r2SCAN gives the H-H pair (interstitial H) in Mo (Im-3m) (108-site supercell, 2.20 Å apart, sharing 2 host neighbours, each H beside 4 Mo) (remark: not checked against measurements) a binding energy (positive if they attract) of 0.021 eV.
PBEsol on rescaled r²SCAN geometries gives the Cu-S pair (Cu on Ru's site and S on Ru's site) in Ru (P63/mmc) (96-site supercell) (remark: the same calculation in r2SCAN missed its lab check on indium's pairs in Cu and Ag) a binding energy (of the most stable configuration found, positive if they attract) of 0.387 eV.
r2SCAN gives the Mn-P pair (Mn on Cu's site and P on Cu's site) in Cu (Fm-3m, cubic) (108-site cell, d_pair = 4.41 Å, site-to-site distance 4.37 Å, 2 host neighbors in common) (remark: this method missed its lab check on indium's pairs in Cu and Ag) a binding energy (positive if they attract) of 0.003 eV.
r2SCAN predicts that the Ti-N pair (Ti on Al's site and interstitial N) in AlRu (Pm-3m, cubic) (CsCl-type structure, 108-site supercell, separation 4.51 Å, 1 shared host neighbour, N with 2 Al and 4 Ru neighbours) (remark: not checked against measurements) has a binding energy (positive if they attract) of -0.004 eV.
PBEsol on rescaled r²SCAN geometries gives the As-O pair (As on Si's site and O off-centre on a vacant Ni site) in NiSi (Pnma, orthorhombic) (MnP prototype, 96-site cell, pair distance d = 4.28 Å vs 3.93 Å between their ideal sites, no host neighbors in common, O 3-fold coordinated by Si) (remark: not checked against measurements; may include binding to the vacancy beside O) a binding energy (positive if they attract) of 0.018 eV.